DFT results

Q: What does PBEsol+DMFT give for monoclinic nickel gallium sulfide (#12) (-3% biaxial strain in the (001) plane)?
A: The maximum long-time d-shell magnetic moment in the paramagnetic phase is 1.097 μB and the largest instantaneous d-shell magnetic moment is 1.344 μB.

Task: estimate the PBEsol+DMFT result for TiIrRhCd (F-43m).
Answer: maximum long-time d-shell magnetic moment in the paramagnetic phase 0.031 μB, largest instantaneous d-shell magnetic moment 1.544 μB and quasiparticle mass renormalisation 1.102

Task: estimate the PBEsol+DMFT result for trigonal Sn3MoSe2Te6 (#156).
Answer: maximum long-time d-shell magnetic moment in the paramagnetic phase 0.242 μB, largest instantaneous d-shell magnetic moment 1.877 μB and quasiparticle mass renormalisation 1.056

Task: estimate the PBEsol+DMFT result for TaMnIr2 (Pmmm) (remark: not the ground state).
Answer: maximum long-time d-shell magnetic moment in the paramagnetic phase 2.068 μB and largest instantaneous d-shell magnetic moment 2.713 μB

Task: estimate the PBEsol+DMFT result for rhombohedral CrTi5ZrN7 (#160).
Answer: maximum long-time d-shell magnetic moment in the paramagnetic phase 1.917 μB and largest instantaneous d-shell magnetic moment 2.445 μB

Q: What does PBEsol+DMFT give for TaNbW6 (Cmmm)?
A: The maximum long-time d-shell magnetic moment in the paramagnetic phase is 0.052 μB, the largest instantaneous d-shell magnetic moment is 1.692 μB and the quasiparticle mass renormalisation is 1.007.

Q: What does PBEsol+DMFT give for orthorhombic Co2PtSiGe (#38) (at 6 GPa)?
A: The maximum long-time d-shell magnetic moment in the paramagnetic phase is 0.387 μB, the largest instantaneous d-shell magnetic moment is 1.431 μB and the quasiparticle mass renormalisation is 1.654.

Q: What does PBEsol+DMFT give for Na2CuSbS4 (Amm2) (-1.5% biaxial strain in the (001) plane)?
A: The maximum long-time d-shell magnetic moment in the paramagnetic phase is 0.062 μB, the largest instantaneous d-shell magnetic moment is 0.432 μB and the quasiparticle mass renormalisation is 1.022.